Calculated properties

formula, space group, functional, formation energy [eV per atom]
Ti2ReB2, P4/mbm, DFT (r2SCAN), -0.9